DFT results

Q: What does DFT-r2SCAN give for monoclinic CeY$_{3}$Rh$_{4}$P$_{4}$ in C2?
A: The average nearest-neighbor distance around Y (CN = 12) is 3.058 Å and the average nearest-neighbor distance around Ce (CN = 12) is 3.062 Å.

Task: estimate the DFT-PBEsol result for monoclinic Cd$_{5}$PbS$_{6}$ in C2/m.
Answer: formation energy from the elements -0.56 eV atom⁻¹

Q: What does r2SCAN+SOC give for a $\mathrm{Te_{S}}$ center in NiAs-type niobium(II) sulfide (1-in-18 replacement)?
A: The substitutional energy is 2.44 eV.

Q: What does DFT-HSE06 give for a (010) slab of monoclinic YSc$_{2}$Hf$_{3}$N$_{6}$ in C2/m (14.4 Å thick layer)?
A: The N(E) within ~0.2 eV of E$_{F}$ is 0.261 states/eV per atom.

Task: estimate the DFT-PBEsol result for a $\mathrm{Sb_{Te}}$ center in monoclinic CdHg$_{2}$Se$_{2}$Te in Cm (1-in-6 replacement) (remark: doubtful: it includes the strain energy of another functional's geometry).
Answer: substitutional energy 1.24 eV

Q: What does PET-OMat-S (machine-learned potential) give for tetragonal TiCoAgAl in P4mm?
A: The average volume per atom is 14.6 Å3/atom.

Q: What does MS0 give for a neutral $\mathrm{V_{Mg}}$ center (next to 1 Ir, 3 Mg and 3 Pd) in trigonal Mg$_{6}$IrPd$_{2}$ in P$\bar{3}$m1 (supercell size: 36 atoms)?
A: The N(E) within ~0.4 eV of E$_{F}$ is 0.390 states/eV per atom.

Q: What does HSE06+D3(BJ) give for a $\mathrm{Te_{S}}$ center in monoclinic AgAuS in P2$_{1}$/m (1-in-12 replacement) (remark: doubtful: it includes the strain energy of another functional's geometry)?
A: The substitutional energy is 0.49 eV.

Task: estimate the DFT-r2SCAN result for a neutral $\mathrm{Si_{Sn}}$ center in monoclinic SnSi$_{3}$ in Cm (in the tin-rich limit, using a cell of 40 atoms).
Answer: defect formation enthalpy ΔH$_{f}$ -0.65 eV

Q: What does DFT-HSE06 give for a neutral $\mathrm{V_{In}}$ center (next to 1 Ga, 1 S and 4 Te) in monoclinic In$_{3}$GaTeS$_{3}$ in Pm (relative to the pure elements, supercell of 32 atoms) (remark: doubtful: it includes the strain energy of another functional's geometry)?
A: The defect formation enthalpy ΔH$_{f}$ is 2.64 eV.

Q: What does DFT-r2SCAN give for a neutral $\mathrm{V_{Ga}}$ center in tetragonal SrAg$_{3}$Ga in I4mm (relative to the pure elements, supercell of 25 atoms)?
A: The defect formation enthalpy ΔH$_{f}$ is 0.06 eV.

Task: estimate the N12-SX result for the (100) surface of Mg2C3 in C2/m (9.3 Å film).
Answer: ionization potential 4.33 eV

Q: What does DFT-r2SCAN give for a $\mathrm{Ge_{Sn}}$ center in cubic Nb$_{4}$SnSe$_{8}$ in F$\bar{4}$3m (1-in-4 replacement)?
A: The unit cell dimension a is 10.62 Å, the mean dopant-site bond length (CN = 4) is 2.445 Å and the volume change per atom is -0.730 %.

Q: What does r2SCAN+rVV10 give for a neutral $\mathrm{V_{Nb}}$ center in orthorhombic Ti$_{2}$NbB$_{4}$ in Immm (relative to the pure elements, supercell of 35 atoms)?
A: The defect formation enthalpy ΔH$_{f}$ is 5.43 eV.

Task: estimate the DFT-r2SCAN result for a neutral $\mathrm{V_{Ta}}$ center in orthorhombic TaIrSi in Pnma (relative to the pure elements, supercell of 24 atoms).
Answer: defect formation enthalpy ΔH$_{f}$ 2.98 eV

Task: estimate the v2-sregTM result for a (100) slab of tetragonal MgSc$_{2}$Sn$_{2}$ in P4/mbm (11.1 Å thick layer).
Answer: N(E) within ~0.2 eV of E$_{F}$ 0.624 states/eV per atom

Q: What does DFT-r2SCAN give for a $\mathrm{Br_{Se}}$ center in a sheet of NbWS$_{3}$Se (1-in-6 replacement) (remark: doubtful)?
A: The work function is 5.94 eV.

Task: estimate the DFT-HSE06 result for a slab cut parallel to the (100) plane of YNi$_{2}$Zn$_{4}$ (~10 Å thick, indexed on the ordered crystal's axes).
Answer: theoretical E$_{gap}$ 0.00 eV

Q: What does DFT-r2SCAN give for GeSiN2O in Cc?
A: The formation energy from the elements is -1.28 eV atom⁻¹.

Q: What does DFT-PBEsol give for Zn substituting for Ni (site 3 of 4) in Fe2Pt5Ni7 in P4/mmm (14.3% Zn)?
A: The N(E) within ~0.4 eV of E$_{F}$ is 1.163 states/eV per atom, the spin polarization near the Fermi level is -38.25 %, the net spin magnetic moment per cell is 10.49 Bohr magnetons and the largest local spin magnetic moment μ$_{spin}$ is 2.794 Bohr magnetons.

Task: estimate the HISS+SOC result for a (100) slab of tetragonal PtPb$_{2}$ in I4/mcm (10.5 Å thick layer) (remark: doubtful: it includes the strain energy of another functional's geometry).
Answer: surface formation energy 0.28 J/m2

Q: What does DFT-PBEsol give for rhombohedral TiAl$_{2}$Cu$_{2}$ in R$\bar{3}$m (remark: doubtful: the cell and its end members may not have kept one structure)?
A: The energy relative to the composition-weighted average of TiCu$_{4}$ and TiAl$_{4}$ in their I4/m forms is -25.07 meV atom⁻¹.

Q: What does PET-OMAD-S (machine-learned potential) give for tetragonal SrRuSi$_{3}$ in I4mm?
A: The bulk modulus B is 101 GPa.

Q: What does HSEsol give for Co4Pd in R-3m?
A: The theoretical E$_{gap}$ is 0.00 eV.